DFT results

At the DFT-PBEsol level, La3Ge [#221] (remark: doubtful) shows a resistivity ρ at 300 K of 83.4 uOhm cm.

According to PET-OMat-S (machine-learned potential), Sc2AgGa3 [#25] (remark: without LO-TO splitting) has an ω_max(Γ) of 237 cm⁻¹.

At the DFT-PBEsol level, AgCu2Al [#187] shows a heat of formation of -0.04 eV atom⁻¹.

According to DFT (r2SCAN), lithium zinc arsenide [#194] has a V/N of 18.2 Å3/atom.

According to PET-OMAD-S (machine-learned potential), Pb7Ge9 [#156] has a lowest q = 0 optical phonon frequency ν_opt (minus sign if imaginary) of 12.05 cm⁻¹.

According to DFT-PBEsol, Au4InSn3 [#25] has a heat of formation of -0.22 eV atom⁻¹.

At the SevenNet-0 (machine-learned potential) level, BeHg3Te4 [#156] shows a G_VRH of 9.44 GPa, a Young's modulus (Voigt–Reuss–Hill average) of 26.21 GPa, an elastic modulus C11 of 48.81 GPa, an elastic modulus C12 of 33.61 GPa, an elastic modulus C13 of 28.41 GPa and an elastic modulus C33 of 76.64 GPa.

According to SG4, Cu2Al [C2/m] has a theoretical band gap of 0.00 eV.